Computed values

With PBE+D3(BJ), we obtain for ordered In0.75Ga0.25Se [Pm] (-3.6% uniaxial deformation along [100], cell otherwise fixed) an electron effective mass m* of 0.09 m0.